1. Sr2CaBr6 (Pbcn): DD-r²SCANH with spin-orbit coupling calculated band gap 7.37 eV
2. L12 NiPt$_{3}$ (Pm-3m): GGA-PBEsol calculated band gap 0.00 eV